DFT results

Compound; Symmetry; Method; Remark; Result
CuCr2O4H; P-6m2; HSE06 hybrid DFT; -; max abs(m) in Cr atomic spheres 2.47 μ_B
Rh3CuZn4; I4/mmm; r2SCAN meta-GGA; -; "⟨q_Bader⟩(Rh) -0.55 e; ⟨q_Bader⟩(Cu) 0.02 e; ⟨q_Bader⟩(Zn) 0.40 e"
Zr6RuPd; I4/mmm; r2SCAN meta-GGA; -; density of states at the Fermi level 1.00 per eV per atom
Sr2Pt4Zn3Sb; P-4m2; r2SCAN meta-GGA; -; "abs(CQ) for Sb 59.2 MHz; frequency of the uppermost Sb NQR line 17.8 MHz"
MgAuAl2; Cmcm; r2SCAN meta-GGA; -; "dNN(Au–Al) 2.61 Å; dNN(Mg–Au) 2.69 Å"
DyY3N4; Pm-3m; r2SCAN meta-GGA; -; energy spacing of the two uppermost valence bands 0.00 eV
SmCoB5O10; P21/c; r2SCAN+U; "4f levels left out; 4f moments left out"; "rate of change of the band gap with pressure -7.6 meV/GPa; computed ∂Eg/∂(ln V) 1.21 eV; computed hydrostatic deformation potential of the lowest direct gap (dE/d ln V) 1.14 eV; volume scaling exponent of the magnetic moment -0.01; modulus of hydrostatic compression 160 GPa"
Mn6O7F5; P1; r2SCAN+U; -; "dNN(Mn–O) 1.82 Å; dNN(Mn–F) 1.96 Å"